Calculated properties

compound  case  method  lattice constant a [Å]  b-axis lattice constant [Å]  mean nearest-neighbour distance [Å]  thickness excluding van der Waals radii [Å]
CdBiO2Cl  sheet  PBEsol  4.242  7.461  2.218  5.955